{"formula": "a-SiO2 with OH coverage of 4.1 nm⁻²", "case": "Nb atom (in F3Nb; bonded to 3 F, and to 3 O of the surface) of the adsorbed product of the step O-H* + O-NbF4* → (O)2NbF3* + HF (earlier: NbF5 monomer binds at O-H and loses F as HF), adsorbate coverage of 0.69 per nm²", "xc": "r2SCAN on r2SCAN+rVV10 geometries", "remark": "one small patch, and a learned potential made the glass; the surface is metastable, as it has a lower form; the product may have lower forms; less sure, as electrons probably drifted into a level that the hole pulls down", "Bader charge of Nb (with the core hole, counting its charge) [e]": 2.88, "adsorbate's gain of Bader electrons with the core hole (which overstates the charge transfer)": 0.69}